Computed values

| formula | symmetry | case | theory | remark | result |
|---|---|---|---|---|---|
| orthorhombic cadmium zinc sulfide (CdZn₂S₃) | Cmc2₁ | - | r2SCAN+rVV10 | - | magnetic moment 0.00 Bohr magnetons per atom |
| orthorhombic scandium indium oxide (ScInO₃) | Ibca | - | DFT (r2SCAN) | - | mean atomic volume 12.5 Å³ per atom |
| rhombohedral aluminum titanium nitride (Al₂Ti₅N₃) | R3̄m | (011̄2) slab | DFT (r2SCAN) | on (01−12), with the saddle 0.12 eV below the gas | NH₃ dissociation barrier starting from the gas-phase molecule at the r2SCAN level 0.00 eV |
| orthorhombic YAsS | Pnma | - | DFT (r2SCAN) | - | mean atomic volume 20.8 Å³ per atom |
| Pb2InI5 | I4/mcm | - | hybrid DFT (HSE06) | - | calculated bandgap energy 2.41 eV |
| monoclinic Pb₃Bi(PO₄)₃ | Cc | - | hybrid DFT (HSE06) | - | calculated bandgap energy 5.08 eV |
| Sm2Ga2Se | R-3m | - | DFT (r2SCAN) | - | formation energy from the elements -1.38 eV/atom |
| orthorhombic InAsTe₃ | Cmc2₁ | element: In | r2SCAN, initial state alone | - | site-averaged In 3d5/2 BE (initial-state approximation) 443.64 eV; maximum In 3d5/2 BE difference between sites (initial-state estimate) 0.00 eV |
| Ca3Ir | Pnma | - | DFT (r2SCAN) | - | shear modulus G 20 GPa; Young's modulus (Y) 51 GPa |
| rhombohedral nickel gallium titanium oxide (Ni₃Ga₂TiO₈) | R3̄m | - | DFT (r2SCAN) | - | mean atomic volume 10.2 Å³ per atom |
| hexagonal Ti-Pd-Al compound Ti₂PdAl₃ | P6₃/mmc | - | DFT (r2SCAN) | - | shear modulus G 88 GPa; Young's modulus (Y) 217 GPa |
| monoclinic ordered AgTe₁.₅S₀.₅ | Cc | - | hybrid DFT (HSE06) | - | calculated minimum vertical gap between the valence and conduction bands 0.60 eV |
| tetragonal Sm-Ti-Ir compound SmTi₂Ir₂ | I4/mmm | - | DFT (r2SCAN) | - | formation energy from the elements -0.90 eV/atom |
| Cu2CdSiSe3S | Cm | - | DFT (r2SCAN) | - | magnetic moment 0.00 Bohr magnetons per atom |
| monoclinic scandium hafnium nitride (Sc₅HfN₄) | C2/m | - | DFT (PBEsol) | - | magnetic moment 0.00 Bohr magnetons per atom |
| tetragonal silver magnesium gallium telluride (AgMgGaTe₃) | I4̄2d | - | the study of doping limits (r2SCAN+rVV10, against HSE06's band edges) | - | VBM-referenced Fermi energy at the hole-doping limit 0.42 eV; E_C − E_F at the n-type doping limit 0.625 eV |